Calculated properties

When a surface Ni atom (bonded to 4 Si, and to S of the adsorbate; 0.2 Å above the adsorbate-free surface's top heavy atom) beside intact adsorbed EtSH on clean NiSi(010) (Pnma setting, b the shortest axis) (coverage = 0.89/nm2) is calculated with r2SCAN ΔSCF on r2SCAN+rVV10 geometries (remark: its lab check passed, but had no case like this; the thin slab distorts; the surface is metastable, as it has a lower form; at best metastable, as a reacted form is lower), the Ni 2p3/2 relative binding energy (substrate line set to zero) is -0.66 eV, the initial-state term of ΔE_B(Ni 2p3/2) relative to the substrate line is -0.62 eV and the Ni 2p3/2 core-level shift from the substrate line (final-state part only) is -0.04 eV.